Calculated properties

| crystal | space group | system | theory | remark | result |
|---|---|---|---|---|---|
| elementary step CH* -> C* + H* on the Rh(111) surface | - | - | RPBE//rev-vdW-DF2 | - | barrier height from the adsorbed reactant to the transition state 1.10 eV |
| Al(C$_{2}$H$_{5}$)$_{2}$Br/Al$_{3}$Ta(110) (Al-terminated) | - | - | RPBE//rev-vdW-DF2 | the same calculation in rev-vdW-DF2 missed its lab check; some starts fell apart, so it may be short-lived | adsorption energy, with more negative values meaning stronger binding -0.55 eV; E$_{f}$ (vs. Al(s), HBr(g), CH$_{4}$(g), H$_{2}$(g)) 1.58 eV |
| SiH(CH$_{3}$)$_{3}$ on Cu(111) | - | - | rev-vdW-DF2 | this method missed its lab check on binding energies | ΔG$_{ads}$ (harmonic approximation, 200 °C, 10 Pa) 0.57 eV; ΔG$_{ads}$ (harmonic approximation, 300 °C, 10 Pa) 0.79 eV; ΔG$_{ads}$ (harmonic approximation, 400 °C, 10 Pa) 1.01 eV |
| clean W(110) surface | - | F atom (bonded to Mo, and to 2 W of the surface) of intact adsorbed MoF6, coverage 0.88 per nm² | PBEsol ΔSCF on r²SCAN+rVV10 geometries | its lab check passed, but had no case like this; partly dissociated, with a bond stretched by over 18%; at best metastable, as a reacted form is lower | binding energy of the F 1s photoemission line (zero at the Fermi level, calibrated using one measured line) 684.98 eV |
| gas-phase dissociative ionization e⁻ + GeMe3(OH) → GeMe2(OH) + CH3⁺ + 2 e⁻ | - | - | ωB97M-V//ωB97X-D3(BJ) | not checked against measurements | thermochemical threshold at 0 K 13.13 eV |
| the gas-phase ion-pair formation e⁻ + SiMe2(NH2) → SiMe(NH2)⁺ + CH3⁻ + e⁻ | - | - | B2GP-PLYP-D3(BJ)//ωB97X-D3(BJ) | not checked against measurements | thermochemical threshold at 0 K 9.92 eV |
| InGaZnO$_{4}$ | P2/m, no. 10 | Zn-Zn pair ($\mathrm{Zn_{Ga}}$–$\mathrm{Zn_{Ga}}$), Ga and Zn ordered in rows, charge 0, spin 1, about C2h symmetry, nucleus: Ga with 5 O at 1.86 to 2.20 Å, 3.8 Å from the atom with the most spin, mean of 4 alike | DD-PBE0 on HSE06 geometries | the isotropic part lacks core polarization | ⁶⁹Ga isotropic hyperfine coupling -2.96 MHz; b(⁶⁹Ga) (axial hf term, A∥ = a + 2b) 0.21 MHz |
| layer of surface-bound NH$_{3}$ on (010)-oriented NiSi with nickel–silicon termination (unit cell with b < a < c) | - | 1.16 nm² cell | rev-vdW-DF2 | - | Φ at 0.9 adsorbates per nm² 4.22 eV; average Bader charge per adsorbate at a coverage of 0.9 nm⁻² -0.03 e; Φ at 3.5 adsorbates per nm² 2.64 eV; average Bader charge per adsorbate at a coverage of 3.5 nm⁻² -0.11 e; Φ at 5.2 adsorbates per nm² 2.33 eV; average Bader charge per adsorbate at a coverage of 5.2 nm⁻² -0.11 e |
| amorphous SiO$_{2}$ with 4.1 OH per 100 Å² of surface | - | Hf(NO3)4 adsorbed on a full inhibitor layer of acetic acid (bound by AcOH + OH* → C2H3O2* + H2O; 3.4 per nm²), less one molecule per cell,, 1.45 nm² cell | r²SCAN+rVV10 | not checked against measurements; one patch of a glass that a learned potential made; the slab has a lower form | molecular E$_{ads}$, negative for exothermic adsorption -1.49 eV |
| amorphous In-Ga-Zn oxide (In:Ga:Zn = 1:3:2) | - | O atom (neighbours Ga at 1.85 Å (which has 4 O), Ga at 1.87 Å (4 O), Zn at 2.14 Å (3 O), Zn at 2.31 Å (4 O); 2.53 Å from the defect) at an O vacancy (charge 0; the missing O was bonded to 1 Ga and 3 Zn; nearest metals Zn at 1.4 Å, Ga at 1.6 Å, Zn at 2.0 Å, Zn at 2.0 Å and Ga at 3.1 Å) | r2SCAN meta-GGA | such values missed their lab check; a learned potential made the glass | C_Q(¹⁷O) 3.89 MHz; quadrupole asymmetry parameter η 0.65 |
| polar orthorhombic (Pca21) ZrO2 with N on 3.12% of the anion sites and H on 3.12% of the anion sites | - | stress-free, Zr32O60N2H2 cell, single domain, axis 1 the long one and 3 along the polarization as counted from fluorite | r2SCAN meta-GGA | not checked against measurements | C$_{44}$ 81 GPa; C$_{55}$ 81 GPa; C$_{66}$ 114 GPa |
| the reaction AlH(CH3)2Cl* → AlH(CH3)Cl* + CH3* on Al-terminated θ-CuAl2(001) | - | - | harmonic transition-state theory on r²SCAN+rVV10//rev-vdW-DF2 | the same calculation in rev-vdW-DF2 missed its lab check on barriers; an adsorbate has partly split | lg(k$_{fwd}$/s⁻¹) at 200 °C 7.6; lg(k$_{fwd}$/s⁻¹) at 300 °C 8.3; lg(k$_{fwd}$/s⁻¹) at 400 °C 8.8 |